Relaxed structures from a DFT study of these cases:
- cleavage on the (001) plane of FePd (P4/mmm); L10 structure
- the (001) surface of FePd (P4/mmm); L10 structure, cut between atomic planes 1.86 Å apart, with Fe outermost on one side and Pd on the other

They can include metastable forms, forms that only their symmetry keeps from distorting, and reference structures, such as a clean host or a free molecule. Many lattices were held, and may come from another functional. Learned potentials proposed many of the starting structures, and made any amorphous part.

The crystal (FePd, net moment 3.3 μB), relaxed in PBEsol with the lattice free:
{"group": "P4/mmm", "cell": {"a": 2.667, "c": 3.716}, "sites": [["Fe", "1a", 0, 0, 0], ["Pd", "1d", 0.5, 0.5, 0.5]]}

A slab (5 Fe and 5 Pd atoms, net moment 16.3 μB), relaxed in PBEsol with the first 2 atoms held:
10
Lattice="2.667 0 0 0 2.667 0 0 0 29.2" pbc="T T F"
Pd 1.333 1.333 13.682
Fe 2.666 2.666 15.54
Pd 1.333 1.333 6.326
Fe 2.666 2.666 8.105
Pd 1.333 1.333 9.971
Fe 2.666 2.666 11.821
Pd 1.333 1.333 17.398
Fe 2.666 2.666 19.252
Pd 1.333 1.333 21.122
Fe 2.666 2.666 22.941

The crystal (FePd, net moment 3.5 μB), relaxed in r2SCAN with the lattice free:
{"group": "P4/mmm", "cell": {"a": 2.707, "c": 3.742}, "sites": [["Fe", "1a", 0, 0, 0], ["Pd", "1d", 0.5, 0.5, 0.5]]}

The crystal (FePd, net moment 3.3 μB), relaxed in RPBE with the lattice free:
{"group": "P4/mmm", "cell": {"a": 2.739, "c": 3.807}, "sites": [["Fe", "1a", 0, 0, 0], ["Pd", "1d", 0.5, 0.5, 0.5]]}
